First-principles data

crystal  space group  system  functional  work function [eV]
NiMg4O5(100) surface  C2/m, no. 12  17.1 Å thick layer  DFT-r2SCAN  4.22
Ni2Co(001) surface  Immm, no. 71  3.7 Å thick layer  PBEsol+SOC  4.62
B2 uranium antimonide(110) surface  -  7.8 Å thick layer  DFT-PBEsol  3.78
AlAg2Co3(100) surface  C2/m, no. 12  4.1 Å thick layer  DFT-PBEsol  4.30